monoclinic Sr<sub>2</sub>Cu(SeO<sub>3</sub>)<sub>2</sub>Cl<sub>2</sub> (P2<sub>1</sub>/c, monoclinic)
functional: r²SCAN+U
shortest Se–O bond length: 1.67 Å
shortest Cu–O bond length: 1.99 Å
shortest Sr–O bond length: 2.54 Å
shortest Cu–Cl bond length: 2.72 Å

Ba2LaOsO6 (C2/m)
functional: r²SCAN
shortest Os–O bond length: 1.97 Å
shortest La–O bond length: 2.36 Å
shortest Ba–O bond length: 2.76 Å

monoclinic La<sub>4</sub>Ni<sub>2</sub>Au<sub>5</sub> (P2/m, monoclinic)
functional: r²SCAN
NN Ni–Ni separation: 2.36 Å
shortest Ni–Au bond length: 2.62 Å
NN Au–Au separation: 2.87 Å
shortest La–Ni bond length: 2.93 Å

La3AuN (Ima2, orthorhombic)
functional: r²SCAN+rVV10
shortest La–N bond length: 2.56 Å
shortest La–Au bond length: 2.97 Å

C14H13IN2PdS (P-1)
functional: r²SCAN+rVV10
shortest Pd–I bond length: 2.60 Å

hexagonal ordered Hf<sub>0.5</sub>Zr<sub>0.5</sub>Pt<sub>2</sub>Al (P-6m2, hexagonal)
functional: r²SCAN
shortest Pt–Al bond length: 2.57 Å
shortest Hf–Pt bond length: 2.83 Å
shortest Zr–Pt bond length: 2.84 Å

tetragonal VNi<sub>14</sub>Cu (P4/mmm, tetragonal)
functional: r²SCAN
NN Ni–Ni separation: 2.46 Å
shortest Ni–Cu bond length: 2.47 Å
shortest V–Ni bond length: 2.47 Å

monoclinic Cs<sub>2</sub>PbZn<sub>2</sub>Te<sub>4</sub> (C2/m, monoclinic)
functional: r²SCAN+rVV10
shortest Zn–Te bond length: 2.59 Å
shortest Pb–Te bond length: 3.23 Å
shortest Cs–Te bond length: 3.80 Å

trigonal NbVC (P3m1, trigonal)
functional: r²SCAN
shortest V–C bond length: 2.04 Å
shortest Nb–C bond length: 2.19 Å

FrRbCu2Te2 (Cm)
functional: r²SCAN+rVV10
NN Cu–Cu separation: 2.51 Å
shortest Cu–Te bond length: 2.57 Å
shortest Rb–Cu bond length: 3.36 Å
shortest Fr–Cu bond length: 3.37 Å

tetragonal MgNi<sub>2</sub>IrB (P4/mmm, tetragonal)
functional: r²SCAN
shortest Ni–B bond length: 1.93 Å
shortest Ir–B bond length: 2.01 Å
shortest Mg–Ir bond length: 2.73 Å

CaMg2In9 (P4/mmm)
functional: r²SCAN
shortest Mg–In bond length: 3.20 Å
NN In–In separation: 3.22 Å
shortest Ca–In bond length: 3.28 Å